Simulation summary

Al2Pd2La [P4/nmm], zinc substitutional on palladium (ZnPd) (4-fold site), 1/16 substitution by GGA-PBEsol (remark: doubtful) → substitution energy 1.01 eV
L21 Fe2MnSi by TM → density of states N(E) averaged over approximately EF ± 0.4 eV 0.749 states/eV per atom, spin polarization ratio near the Fermi energy 90.68 %, largest local magnetic moment (spin contribution) 2.412 Bohr magnetons
Ir2Ca3Si4 [C2/m], strontium substitutional on calcium (SrCa) (8-fold site), 1/9 substitution by r2SCAN+rVV10 → density of states N(E) averaged over approximately EF ± 0.4 eV 0.388 states/eV per atom
NbTi2Sb [P4/mmm] by TM (remark: doubtful: it includes the strain energy of another functional's geometry) → E_f -0.45 eV per atom
Au2Sc3Mg [Pmc2_1] by LDA → density of states N(E) averaged over approximately EF ± 0.4 eV 0.746 states/eV per atom
Rb2PBr5 [I4mm], (100) facet, slab thickness = 7.7 Å by GGA-PBEsol → ionisation energy 5.90 eV
In2Cu2AgNi [P3m1], (11-20) facet, slab thickness = 6.6 Å by HSE06 (remark: doubtful) → density of states N(E) averaged over approximately EF ± 0.2 eV 0.319 states/eV per atom
InCr2S4 [I4_1/amd], copper substitutional on chromium (CuCr), 1/8 substitution by PBEsol+DMFT → maximum long-time d-shell magnetic moment in the paramagnetic phase 3.421 Bohr magnetons, maximum instantaneous local moment of a d shell 3.605 Bohr magnetons